Calculated properties

the gas-phase reaction Mg(SMe)2 → Mg(SMe) + SMe was studied in CCSD(T)//PBE0-D3(BJ) (remark: not checked against measurements), where its enthalpy of bond dissociation at 298 K equals 308.7 kJ mol⁻¹.
Within rev-vdW-DF2//r2SCAN+rVV10, ZrCp(NMe2)3 adsorbed on chlorinated monoclinic HfO2(-111), with 2.3 terminal Cl and 6.9 bridging Cl per nm² (molecularly adsorbed at 0.76 per nm²) (remark: not checked against measurements) is found to have an electronic adsorption energy ΔE_ads, exothermic negative of -0.64 eV.
Within ωB97X-D3(BJ), the TS of the silylation RhCl(PF3)2(g) + SiH2Cl2(g) → Rh(SiHCl2)(PF3)2(g) + HCl(g) (spin multiplicity 1, reaction step 2/2) is found to have a modulus of the imaginary frequency ω‡ of 643 cm^-1, a length of the additional Rh-H bond between the two reactants of 1.62 Å, a Mayer bond order of the extra rhodium–hydrogen bond connecting the two reactant fragments of 0.56 and a net charge of the first reactant fragment from Hirshfeld population analysis of 0.13 e.
O interstitial in amorphous In-Zn-O (In:Zn = 1:1) (at a site where it rests at charge 0 as a peroxide ion, with O bonded to Zn at 2.04 Å, In at 2.21 Å, Zn at 2.27 Å, and O bonded to Zn at 2.07 Å, In at 2.17 Å, Zn at 2.28 Å, Fermi level at the conduction band minimum, against ½O2) was studied in HISS (remark: a learned potential made the glass; not checked against measurements, and a related check on crystals missed; one site in one model), where its formation energy of the defect in the 0 charge state equals 0.63 eV and its formation energy of the defect in the -2 charge state equals -1.18 eV.
the gas-phase ion-pair formation e⁻ + InMe(OEt) → In(OEt)⁺ + CH3⁻ + e⁻ was studied in PBE0-D3(BJ)//ωB97X-D3(BJ) (remark: not checked against measurements), where its thermochemical threshold E_th(0 K) equals 8.81 eV.
Within r2SCAN+rVV10, the PH3/amorphous SiO2 adsorption system, dried surface with strained, exposed silicon and 1.4 free OH per nm² (molecularly adsorbed at 0.69 per nm²) (remark: one small patch, and a learned potential made the glass; the surface is metastable, as it has a lower form) is found to have a Bader net charge on the adsorbed molecule or its fragments of 0.10 e and an adsorption-induced vacuum level shift of -0.88 eV.
Within r2SCAN+rVV10, the etch step HCl(g) → Cl (on 1 Si) + H (on 1 N) (HCl splitting its H-Cl bond, starting over Si and N) on β-Si3N4(0001) (clean surface) (1.50 nm² surface cell) (remark: not checked against measurements; no saddle was found; the barrier from the intact adsorbed state is unknown; the surface is metastable, as it has a lower form) is found to have a reaction barrier relative to the initial structure of the pathway of 0.00 eV.
A Cl atom (bonded to 3 Ru of the surface) of reacted SiMe2Cl2 (split into C2H6ClSi (on O and Ru) and Cl (on Ru)) on Ru(0001), with a quarter layer of O in hcp hollows (2×2) (coverage 0.99 per nm²) was studied in RPBE ΔSCF on r2SCAN+rVV10 geometries (remark: its lab check passed, but had no case like this; other products may be lower), where its Cl 2p3/2 BE (vs. E_F, one-point calibration to experiment) equals 198.62 eV.
Within harmonic transition-state theory on optB88-vdW//rev-vdW-DF2, the bond-breaking step CH3OH* → CH2OH* + H* on fluorine-precovered iridium (111), 13.6 F nm⁻² (surface cell area 1.03 nm²) (remark: the same calculation in rev-vdW-DF2 missed its lab check on clean surfaces' barriers; any barrier to entering the layer is left out) is found to have a log10 of the unblocked reaction probability per gas-surface encounter at 300 °C (no blocking by the layer) of 0.0.
Within binary-encounter-Bethe (BEB) theory on Hartree-Fock orbitals with an ωB97M-V threshold, gaseous HfH2F2 (name: difluorodihydridohafnium) (remark: not checked against measurements; Hartree-Fock's electronic state may differ from DFT's) is found to have a total electron impact ionisation cross-section at 100 eV of 6.29 Å², a total electron impact ionisation cross-section at 200 eV of 5.42 Å², a total electron impact ionisation cross-section at 500 eV of 3.43 Å² and a total electron impact ionisation cross-section at 1000 eV of 2.15 Å².
Mo(C6H6)2 adsorbed on Mo(110) with an H precoverage of 4.6 nm⁻² (surface cell area 1.75 nm²) was studied in optB88-vdW//rev-vdW-DF2 (remark: the same calculation in rev-vdW-DF2 missed its lab check on clean surfaces), where its adsorbate binding energy (negative = attractive) equals -1.82 eV and its adsorption energy penalty vs. the clean surface (positive = weaker binding) equals 0.06 eV.
Within r2SCAN, Ag at the Mo(110)/α-Al2O3(0001) coincidence interface with Al-terminated α-Al2O3 (0.77 nm² of interface per solute atom, surface cell ratio 11:4, relative rotation 7.1°, residual Al2O3 strain 2.4% / -3.9%) (remark: not checked against measurements; an idealized interface, with no sites tried inside the Al2O3; the cell's two interfaces act on each other across the thin layer) is found to have a segregation energy at the most stable site, relative to a substitutional site in bulk Mo (negative = favorable segregation) of -1.37 eV.
Within r2SCAN, an O atom (bonded to 2 In and 2 Ga; 3.97 Å from the defect) at interstitial H (charge -1; as H on metal; nearest metals Ga at 1.7 Å, In at 2.3 Å, Ga at 2.5 Å, In at 2.8 Å and In at 3.1 Å) in a-InGaO (In:Ga = 1:5) (remark: such values missed their lab check; a learned potential made the glass; usually not the lowest form at this charge) is found to have a ¹⁷O NMR quadrupolar coupling parameter C_Q of -3.00 MHz and a quadrupolar asymmetry of 0.86.
Within B2GP-PLYP-D3(BJ)//ωB97X-D3(BJ), the gas-phase dissociative electron attachment e⁻ + nOctSH → CH3CH2CH2CH2CH2CH2CH2CHSH⁻ + H (parent molecule: 1-octanethiol) (remark: not checked against measurements) is found to have a thermochemical threshold E_th(0 K) of 3.31 eV.
the tetragonal (P42/nmc) phase of Hf0.5Zr0.5O2 doped with Ba on 9.38% of cation sites, with 4.69% of the O sites vacant for charge compensation (relaxed lattice parameters and positions (zero stress), one Zr15Hf14Ba3O61 SQS, no configurational averaging) was studied in HSE06 (remark: not checked against measurements; the tetragonal cell is distorted, and is tetragonal only on average), where its mean optical dielectric constant equals 4.44.
Substitutional Ti on the In site in zinc-blende InAs in F-43m (net charge +1 e) was studied in r2SCAN, where its Ti–As distance to the 4 nearest As neighbors equals 2.50 Å.
Within ωB97M-V/SMD//B3LYP-D4, acidic Sn–O hydrolysis (cluster: Sn(OH)2F-OSn(OH)3, model for: SnO2, etchant: aq. H3O⁺) (extra explicit H2O: 3, etchant: 1 mol/L, reaction type: hydrolysis) (remark: this method missed its lab check; includes the metal's uptake of water; the metal may hold too few waters; forms with a further bridge, which can be much lower, were left out) is found to have a ΔE_elec of the reactant complex vs. separated reactants of -182.0 kJ mol⁻¹, a ΔE‡ for Sn–O cleavage relative to separated reactants of -136.7 kJ mol⁻¹ and a relative electronic energy of the product complex (separated reactants set to zero) of -162.4 kJ mol⁻¹.
gaseous SbI2 (name: antimony diiodide) was studied in CCSD(T)//ωB97X-D3(BJ) (remark: not checked against measurements; a ground state's spin is unsure; probably a little low, as the bonds to iodine come out too short), where its vertical detachment energy of the anion equals 3.41 eV.
Within RPBE//rev-vdW-DF2, the Co(NO) adsorbate on the Co/Si-terminated CoSi(100) slab with a pre-existing Si adlayer of 15.4 atoms nm⁻² (surface cell area 1.17 nm²) (remark: the same calculation in rev-vdW-DF2 missed its lab check on clean surfaces; the surface itself rearranges) is found to have an E_f (vs. Co(s), NH3(g), H2O(g), H2(g)) of 1.75 eV and an adsorption energy penalty vs. the clean surface (positive = weaker binding) of -0.86 eV.
Within r2SCAN+rVV10, HfCl4 adsorption on Ge(100)-2×1 with a single Cl on each atom of every dimer (molecularly adsorbed at 0.78 per nm²) is found to have a Bader net charge on the adsorbed molecule or its fragments of -0.03 e and an adsorption-induced vacuum level shift of 0.35 eV.
Within PBE0-D3(BJ), the gas-phase reaction Sc(OEt)3 → ScH(OEt)2 + MeCHO (remark: not checked against measurements) is found to have a reaction enthalpy change, ΔH_rxn (298 K) of 246.5 kJ mol⁻¹ and a ΔS_rxn at 298 K and 1 bar of 148 J/(mol K).
Within r2SCAN+rVV10, TiBr4 on clean α-Al2O3(0001) (molecularly adsorbed at 0.73 per nm²) (remark: not checked against measurements; partly dissociated, with a bond stretched by over 18%) is found to have an electronic adsorption energy ΔE_ads, exothermic negative of -3.29 eV.
Within r2SCAN-D4//ωB97X-D3(BJ), the gas-phase dissociative ionization e⁻ + Rh(C2H4)(CO) → Rh(CO)⁺ + C2H4 + 2 e⁻ (remark: not checked against measurements) is found to have a thermochemical threshold E_th(0 K) of 9.56 eV.
a-In-Ga-Zn-O (In:Ga:Zn = 5:1:6) containing an H_i defect was studied in HSE06 (remark: a learned potential made the glass; not checked against measurements; leaves out levels buried in the valence band; some of its traps are shallow in r2SCAN, and may ionise in a larger cell), where its standard deviation over sites of the filled Kohn-Sham defect level (charge -1, as a hydroxyl beside two trapped electrons) equals 0.31 eV.
Substitutional Mg on the Hf site in HfZrO4 in Pc (total magnetic moment 1 μB for q = -1 and 0 μB for q = -2) was studied in DD-r2SCAN (remark: one charge is never the lowest (negative U); such barriers missed their lab check, and real ones can be far lower), where its classical thermal barrier for electron capture from the 1D configuration-coordinate model, starting charge state -1 equals 2.20 eV.
Within DD-PBE0 on HSE06 geometries, a missing C atom adjacent to substitutional Ge on the Si site in 4H-SiC (4H polytype, charge +1, spin 1/2, on the hexagonal site of Si and the quasi-cubic site of C, about Cs symmetry, nucleus: Si with 4 C at 1.87 to 1.88 Å, 3.07 Å from the atom with the most spin) (remark: the isotropic part lacks core polarization) is found to have an isotropic ²⁹Si hyperfine parameter A_iso of -12.9 MHz and an anisotropic ²⁹Si hyperfine constant b (A∥ = a + 2b) of -1.37 MHz.
CH3CH2CH* → CH3CH2C* + H* on the Si-terminated NiSi2(111) surface was studied in rev-vdW-DF2 (remark: this method missed its lab check), where its forward barrier E_a,fwd, referenced to the adsorbed reactant equals 1.54 eV.
the oxidative addition reaction Co(CH2CHCH2)(CO)2 + SiH2Cl2 → Co(CH2CHCH2)(SiH2Cl)Cl(CO)2 in the gas phase was studied in transition-state theory with Eckart tunneling on PBE0-D3(BJ)//ωB97X-D3(BJ) (remark: the same calculation in ωB97M-V missed its lab check on rates; may be far slower at low pressure), where its log10(k_∞/cm³ molecule⁻¹ s⁻¹) at 100 °C equals -23.1, its log10(k_∞/cm³ molecule⁻¹ s⁻¹) at 200 °C equals -21.6, its log10(k_∞/cm³ molecule⁻¹ s⁻¹) at 300 °C equals -20.5 and its log10(k_∞/cm³ molecule⁻¹ s⁻¹) at 400 °C equals -19.8.
Within BEEF-vdW on rescaled rev-vdW-DF2 geometries, substitutional As at the Mo site 5.0 Å below the Si-terminated (112) surface of tetragonal MoSi2 (remark: the same calculation in rev-vdW-DF2 missed its lab check on pure metals) is found to have an E_form(As_Mo) with respect to AsH3(g) − 3/2 H2(g) and solid Mo of 4.23 eV.
Within HSE06 on r2SCAN geometries, an O atom (bonded to 1 In, 1 Ga and 1 Zn; 2.28 Å from the defect) at interstitial H (charge -1; as a hydroxyl; nearest metals Zn at 2.5 Å, In at 2.6 Å, Zn at 2.6 Å, Zn at 2.9 Å and Zn at 3.0 Å) in amorphous In-Ga-Zn-O (In:Ga:Zn = 1:1:2) (remark: such values missed their lab check; a learned potential made the glass; it may ionize in a larger cell; metals trap two of the electrons, and in HSE06 such forms are almost never as stable as charge +1; includes a lasting rearrangement of the glass) is found to have a ¹⁷O NMR quadrupolar coupling parameter C_Q of 5.06 MHz.
platinum atom replacing molybdenum in a free-standing 2H-MoSe2 monolayer was studied in HSE06 (remark: such values missed their lab check), where its acceptor ionization energy (0/-) equals 1.34 eV, its transition level ε(0/-) measured down from the CBM equals 0.64 eV and its charge-state transition energy E(0/-1) on the absolute vacuum scale equals -4.38 eV.
Within CCSD(T)//ωB97X-D3(BJ), the reaction SnF2(NH2)2(g) + e⁻ → SnF2(NH2)⁻(g) + NH2⁺(g) + e⁻ (remark: not checked against measurements) is found to have a thermochemical threshold E_th(0 K) of 11.03 eV.